Computed values

trigonal Ag$_{3}$O [No. 162]
functional: r2SCAN+rVV10
calculated bandgap energy: 0.00 eV

Pd3CuIn4 [Im-3m]
functional: DFT (r2SCAN)
shear modulus μ: 33 GPa
Young's modulus: 92 GPa

orthorhombic InScCaO$_{4}$ [No. 62], wavelength: 193, thickness: 2000, diameter: 80, bias: 5, gap: HSE06, bands: semilocal
functional: a photodiode's simulation (drift-diffusion, with HSE06's gap and AMSET on r2SCAN's bands)
photodetector bandwidth: 4.33 GHz
quantum efficiency at a wavelength of 193 nm: 100 %
bandwidth × quantum efficiency: 4.33 GHz
saturation current density J$_{sat}$: 569.0 A/cm²

CaCoRh2O5 [Cmcm], gap: own, wavelength: 365, period: 100, width: 30, height: 150
functional: Meep, on r2SCAN+U
WGP ER (λ = 365 nm): 18.2 dB
wire-grid polarizer transmittance at 365 nm: 70 %

triclinic Nb$_{6}$MgO$_{16}$ [No. 1], wavelength: 589
functional: HSE06 with independent particles, at long wavelengths
long-wavelength refractive index (HSE06-IPA): 2.20
static birefringence Δn (HSE06, IPA): 0.175

rhombohedral Sn$_{3}$LaNaTe$_{5}$ [No. 160], temperature: 600, bands: hse06, carriers: electrons, doping: 19
functional: AMSET without the carriers' screening of phonons (r2SCAN's bands fitted to HSE06's, with spin-orbit coupling)
AMSET-calculated electron mobility μ$_{e}$ at 600 K: 11 cm2/V·s
electron drift mobility along the second-best axis at T = 600 K from AMSET: 16 cm2/V·s
Fröhlich scattering fraction for electrons in the impurity-free crystal at 600 K: 89 %
Fröhlich scattering rate for electrons in the pristine material at 600 K: 198.2 per ps
μ$_{n}$ from AMSET at 600 K and 10¹⁹ electrons/cm³: 11 cm2/V·s
electrical conductivity at an electron concentration of 10¹⁹ cm⁻³ and 600 K (AMSET): 18 S/cm

SmMoO3 [Pnma]
functional: DFT (r2SCAN)
shear modulus μ: 70 GPa
Young's modulus: 187 GPa

orthorhombic AlCs$_{8}$O$_{4}$ [No. 72]
functional: DFT (r2SCAN)
E$_{form}$: -1.44 eV/atom

PbP2N4 [Ama2]
functional: DFT (r2SCAN)
density: 6.20 g/cc
cohesive energy E$_{c}$: 4.53 eV/atom

orthorhombic CsSbAs [No. 69]
functional: hybrid DFT (HSE06)
calculated bandgap energy: 1.38 eV

Sb2Se3 [P21/m], temperature: 600, bands: hse06, carriers: electrons, doping: 19
functional: phonons at Γ and the response to a field (r2SCAN+rVV10)
low-frequency dielectric constant used as input to AMSET: 96.3
ħω_po: 19 meV

Bi3Po2Te2 [R-3m]
functional: r2SCAN+D4
magnetic moment: 0.00 μB per atom

rhombohedral Bi$_{2}$BaK$_{2}$ [No. 166]
functional: HSE06+D3
magnetic moment: 0.00 μB per atom

tetragonal Mo$_{2}$W$_{3}$Mg$_{5}$Sr$_{10}$O$_{30}$ [No. 87]
functional: DFT (r2SCAN)
r2SCAN electronic dielectric constant: 4.19

hexagonal Pd$_{6}$ZrY [No. 194]
functional: DFT (r2SCAN)
K$_{0}$: 161 GPa

Cu2AuTaTe4 [P-42m], temperature: 300
functional: DFT (r2SCAN)
lattice thermal conductivity along the most conductive direction at room temperature (BTE, r2SCAN): 2.84 W m⁻¹ K⁻¹
κ$_{L}$ (avg., isotopically pure, 300 K, r2SCAN-BTE): 2.78 W m⁻¹ K⁻¹
r2SCAN BTE 4ph share of heat-carrying phonon scattering at room temperature: 9.4 %
κ-weighted median phonon MFP (r2SCAN, BTE, 300 K): 103.2 nm
a-axis lattice thermal conductivity at room temperature (r2SCAN, phonon BTE): 2.84 W m⁻¹ K⁻¹
lattice contribution to the thermal conductivity along b at room temperature (Boltzmann transport, r2SCAN meta-GGA): 2.84 W m⁻¹ K⁻¹